Computed values

Compound, Space group, System, Functional, Remark, ΔE_f [eV]
face-centered cubic magnesium, -, "neutral N interstitial, 27-site supercell, all Δμ = 0 relative to the elemental phases", PBEsol, -, -1.3
Zr2Rh, I4/mcm, "neutral Rh vacancy, 24-atom cell, Rh-rich", PET-OMAD-S (machine-learned potential), -, 2.7
CuAlTi2, P4/mmm, "neutral H interstitial, 32-site supercell, all Δμ = 0 relative to the elemental phases", PBEsol, -, -0.4
ordered Ga0.75Al0.25N, P3m1, "neutral N vacancy (site 2 of 4), biaxially strained by +3% in the (0001) plane, supercell of 32 atoms, pure-element chemical potentials", PET-OMat-S (machine-learned potential), -, 2.9
Mn2Na14O9, P-3, "neutral Na vacancy (site 3 of 3), 25-site supercell, all Δμ = 0 relative to the elemental phases", PBEsol, -, 0.5
beta-magnesium chloride, -, "neutral Cl vacancy, biaxially strained by +1% in the (0001) plane, supercell of 27 atoms, magnesium-rich", MACE-MPA-0+D3(BJ) (machine-learned potential), -, 0.4
Y2InGaAl2N6, P1, "neutral In-on-Y antisite (site 1 of 2), 36-atom cell, from the pure elements", r2SCAN, doubtful: it includes the strain energy of another functional's geometry, 3.2
InCuSSe, R3m, "neutral S vacancy, 28-site supercell, all Δμ = 0 relative to the elemental phases", SevenNet-0 (machine-learned potential), -, 1.2
ordered Ge0.125Si0.875, P3m1, "neutral Si vacancy (site 3 of 7), 32-atom cell, Ge-rich growth conditions", rSCAN, doubtful: it includes the strain energy of another functional's geometry, 2.9
In3P2As, Pmm2, "neutral In vacancy (site 1 of 4), 24-atom cell, from the pure elements", PBEsol, doubtful, 3.8
ordered In0.4Al0.6As, Cm, "neutral As vacancy (site 1 of 5), 30-site supercell, all Δμ = 0 relative to the elemental phases", r2SCAN, doubtful, 4.5
scandium aluminate, R3c, "neutral Al vacancy, 40-site supercell, all Δμ = 0 relative to the elemental phases", MACE-MPA-0 (machine-learned potential), -, 11.5
InGaAl2O6, Cm, "neutral O vacancy (site 3 of 6), 30-atom cell, from the pure elements", PBE, -, 3.7
Ga2BP3, Cc, "neutral B self-interstitial, 36-site supercell, all Δμ = 0 relative to the elemental phases", PBE+D3(BJ), doubtful: it includes the strain energy of another functional's geometry, 3.5
Bi2MnTe4, -, "neutral antisite Mn on the Bi sublattice in a sheet, 28-site supercell, all Δμ = 0 relative to the elemental phases", PBEsol, -, 0.8
NaLaOSe, R3m, "neutral Na vacancy, 28-atom cell, from the pure elements", SevenNet-0 (machine-learned potential), -, 1.9
Bi5SbTe6, P3m1, "neutral Te vacancy (site 2 of 6), 36-site supercell, all Δμ = 0 relative to the elemental phases", PBEsol+D3(BJ), doubtful: it includes the strain energy of another functional's geometry, 1.9
InAl3As4, Amm2, "neutral In vacancy, 32-atom cell, from the pure elements", MACE-MPA-0 (machine-learned potential), -, 2.4
TlBiS2, R-3m, "neutral Bi-on-Tl antisite, under +1.5% of biaxial strain in the (0001) plane, 28-atom cell, from the pure elements", RPBE, doubtful: it includes the strain energy of another functional's geometry, 1.2
ordered Ge1.5Si1.5N4, Pm, "neutral N vacancy (site 5 of 8), 28-site supercell, all Δμ = 0 relative to the elemental phases", PET-OMat-S (machine-learned potential), -, 2.8
Hf4N3, I4/mmm, "neutral N vacancy (site 1 of 2), 35-atom cell, Hf-rich growth conditions", PBEsol, -, -0.3
silica, Fddd, "neutral Si vacancy, 36-atom cell, Si-rich growth conditions", PET-OMat-S+D3(BJ) (machine-learned potential), -, 16.0
ZrSiC2, R3m, "neutral Si vacancy, 28-site supercell, all Δμ = 0 relative to the elemental phases", LAK, doubtful: it includes the strain energy of another functional's geometry, 6.5
FeB-type hafnium monosilicide, -, "neutral Hf vacancy, 32-atom cell, Si-rich growth conditions", PBEsol, -, 2.0
In2Ga2Se3Te, P1, "neutral Se-on-Te antisite, under +1% of biaxial strain in the (100) plane (on the ordered crystal's own axes), 32-atom cell, from the pure elements", r2SCAN+rVV10, -, -0.4
α-manganese telluride, P63/mmc, "neutral N interstitial, 36-atom cell, Mn-rich growth conditions", PBEsol, doubtful: it includes the strain energy of another functional's geometry, 1.2
ordered Sc0.75In0.25N, Pmmm, "neutral In vacancy, 32-site supercell, all Δμ = 0 relative to the elemental phases", LDA, -, 5.0
ordered Sn0.125Si0.875C, Cm, "neutral C vacancy (site 5 of 8), 32-site supercell, all Δμ = 0 relative to the elemental phases", optB88-vdW, doubtful: it includes the strain energy of another functional's geometry, 4.4
InAl3C3, P-6m2, "neutral Al interstitial, 28-atom cell, from the pure elements", WC, doubtful: it includes the strain energy of another functional's geometry, -1.0
Ge2InSbTe5, P3m1, "neutral O interstitial, 36-site supercell, all Δμ = 0 relative to the elemental phases", MACE-MPA-0 (machine-learned potential), doubtful: it includes the strain energy of another functional's geometry, -1.0
Mo3WSeTe7, P3m1, "neutral Mo vacancy (site 1 of 3), 36-site supercell, all Δμ = 0 relative to the elemental phases", r2SCAN, doubtful: it includes the strain energy of another functional's geometry, 3.8
NiPtSi, I-4m2, "neutral Ni vacancy, 24-site supercell, all Δμ = 0 relative to the elemental phases", PBE, -, 1.1